Calculated properties

Calculations on Al replacing Hf neighboring a Cu interstitial defect in m-HfO2 with HSE yield a pairing energy (isolated defects minus complex) for Fermi energy at mid-gap of 1.14 eV, a pairing energy (isolated defects minus complex) for Fermi energy at the conduction band edge of 0.32 eV and a pairing energy (isolated defects minus complex) for neutral pair from neutral constituents of 5.30 eV.